A neutral In atom on Si's site in H-terminated Si(001)-(2×1) under −3.0% biaxial strain (simulation cell of area 2.22 nm²) was studied in r2SCAN+rVV10, where its mean length of the In atom's bonds to the host (in the sixth atomic layer) equals 2.50 Å, its mean length of the In atom's bonds to the host (in the ninth atomic layer) equals 2.50 Å and its mean length of the In atom's bonds to the host (in the top atomic layer, without that site's H) equals 2.53 Å.